First-principles data

At the r²SCAN ΔSCF level, a Zn atom (neighbours O at 1.92, 1.99, 2.01 and 2.25 Å; nearest metal Zn at 3.04 Å; 3.04 Å from the defect) at an O vacancy (charge +2; the missing O was bonded to 1 In, 1 Ga and 2 Zn; nearest metals Zn at 1.8 Å, Zn at 1.8 Å, Ga at 2.7 Å, In at 3.0 Å and Zn at 3.0 Å) in a-InGaZnO₄ (cooling rate 3 K/ps) (remark: not checked against measurements; a learned potential made the glass; includes a lasting rearrangement of the glass; without the cell's charged background, about 0.2 eV higher per unit of positive charge) shows a zinc 2p core-level binding energy minus its mean value in the film without defects of 0.70 eV.